Computed values

1. bare, unpassivated (10$\bar{1}$0) GaN, Cl atom (bonded to Si; Cl-Si 2.09 Å; one of 2 alike) of intact adsorbed Si2Cl6, adsorbed at a surface density of 1.01 × 10¹⁴ per cm²: r2SCAN on r2SCAN+rVV10 geometries (remark: partly dissociated, with a bond stretched by over 18%; at best metastable, as a reacted form is lower) Cl Bader charge (ground state) -0.72 e, Q$_{Bader}$ of Cl (final state, incl. core-hole charge) -0.01 e, change in adsorbate Bader electron population from the ground state to the core-hole state (overestimates electron transfer) 0.20